Task: estimate the r2SCAN-D4//ωB97X-D3(BJ) result for the gas-phase abstraction Ru(p-cymene)(1,3-cyclohexadiene) + CH₃ → Ru(cyclo[C(CH(CH₂)(CH₃))CHCHC(CH₃)CHCH])(1,3-cyclohexadiene) + CH₄ (chd: 1,3-cyclohexadiene, cymene: p-cymene) (remark: the same calculation in ωB97M-V missed its lab check on activation energies).
Answer: activation enthalpy at 298 K relative to the separated reactants on the doublet surface 38.4 kJ mol⁻¹

Q: What does r2SCAN+rVV10 give for N,F-codoped polar orthorhombic HfO₂ (Pca2_1) with N on 3.12% and F on 3.12% of the anion sites (σ = 0, Hf₃₂O₆₀N₂F₂ cell, uniform +P → tetragonal → −P switching) (remark: not checked against measurements; the tetragonal structure is distorted)?
A: The ΔEsw (switching barrier) is 87.1 meV per formula unit, the ΔE between final and initial polarization states, E_final − E_initial, with dopants kept on their original sites is -0.1 meV per formula unit and the switched charge density along c divided by two (Ps) is 50.9 μC/cm².

Task: estimate the ωB97M-V//ωB97X-D3(BJ) result for the gas-phase EI fragmentation LaCl₂(NiPr₂) + e⁻ → [NiPr₂]⁺ (rearrangement ion) + LaCl₂ + 2e⁻ (remark: not checked against measurements).
Answer: thermochemical onset at 0 K 8.48 eV

Q: What does r2SCAN with semicore states give for a Zn atom (bonded to 4 O at 1.88 to 2.19 Å) in amorphous In-Ga-Zn-O (In:Ga:Zn = 3:2:1) (defect-free, melt-quenched sample 7) (remark: such values missed their lab check; a learned potential made the glass)?
A: The C_Q(⁶⁷Zn) is 32.1 MHz.

Q: What does HSE06 give for a substitutional Ir impurity at the Al site (Ir_Al) in Ga₇AlAs₈ (F4̄3m) (atomically ordered alloy) (remark: spin-orbit coupling matters here, and is left out; less sure for a partly filled d or f shell; a charge may not be stable; a lower state may be missing)?
A: The (2+/1+) thermodynamic transition level above the valence band edge is 0.10 eV and the (2+/1+) thermodynamic transition level below the conduction band edge is 1.38 eV.

Q: What does r2SCAN with a full core hole give for an O atom (of a hydroxyl; neighbours Ga at 1.96 Å (which has 5 O), In at 2.13 Å (6 O); H at 0.989 Å; 0.99 Å from the defect) at interstitial H (charge +1; as a hydroxyl; nearest metals Ga at 2.5 Å, Ga at 2.6 Å, In at 2.7 Å, Ga at 3.2 Å and Ga at 3.4 Å) in amorphous ternary oxide containing indium and gallium in a mole ratio of 1 to 5 (remark: such values missed their lab check; a learned potential made the glass; includes a lasting rearrangement of the glass)?
A: The shift in the O K-edge absorption threshold with respect to the same atom without the defect is 1.07 eV and the O K-edge XAS centroid shift vs. the same atom in the defect-free structure is 0.91 eV.

Task: estimate the DD-RSH-CAM result for Ta on Zn's site in MgZnSe2 (P-4m2) (an ordered alloy).
Answer: shortest Ta–Se bond length, q = 0 2.51 Å, off-centre displacement of the Ta atom at charge 0 0.40 Å, shortest Ta–Se bond length, q = -1 2.57 Å and off-centre displacement of the Ta atom at charge -1 0.42 Å

Task: estimate the PBEsol result for Ta on the Sc sublattice at the Σ5 (310)[001] symmetric tilt GB of Cu3Au-type Al₃Sc (one solute per 1.06 nm² of boundary area) (remark: not checked against measurements).
Answer: minimum segregation energy over all sites, relative to a substitutional site in bulk Al₃Sc (negative if bound) -0.46 eV

Q: What does ωB97M-V//ωB97X-D3(BJ) give for the gas-phase reaction RuCp2 + Si(OCH3)(OSiH3)3 → Ru(CH3O)Cp + Si(OSiH3)3(cyclo[CHCHCHCHCH]) (second reactant: a molecular model of a methoxy group; surface modeled: silica) (remark: not checked against measurements; another of the model's groups binds in the highest saddle, which may lie too low; a lower saddle may exist)?
A: The TS enthalpy at 298 K relative to separated reactants (singlet pathway, step 2 of 2) is 292.3 kJ mol⁻¹.

Q: What does RPBE//rev-vdW-DF2 give for the reaction SiH2I2* → SiHI2* + H* on Si-terminated C54-TiSi2(111) precovered with 5.9 I per nm² (1.36 nm² cell) (remark: the layer has a lower arrangement that the search missed; the surface itself rearranges; only an estimate, as no saddle converged)?
A: The ETS relative to the gas-phase reactant is 2.37 eV.

Q: What does r2SCAN give for S substituting for Si at the 90° Shockley partial in Si (Fd3̄m) (Burgers vector 1/6⟨112⟩, line along ⟨110⟩, glide plane (111), core structure: glide set, with the double-period reconstruction, one defect per 15.4 Å of line)?
A: The shortest interatomic distance from S in the bulk crystal (charge state +1) is 2.44 Å, the net charge on the sulfur atom from Löwdin population analysis, for the bulk defect with total charge +1 is -0.08 e and the m_Hirshfeld(S) in the bulk, q = +1 is 0.06 μ_B.

Task: estimate the LC-ωPBE-D3(BJ)/SMD//B3LYP-D4 result for the reaction in which HF, acting with the H₃O⁺ cation, splits the Ge–O bond of GeF₃–OSi(OH)₃ (a cluster model of germanium silicate) in water (reactants plus 3 explicit H2O, preformed etchant complex conc. 1 M, associative mechanism, alt. to lowest path found) (remark: this method missed its lab check; rough, as a constrained structure stands in for a saddle).
Answer: ΔG‡ at 25 °C (maximum rise in G from the reactants or any prior minimum) 37.7 kJ mol⁻¹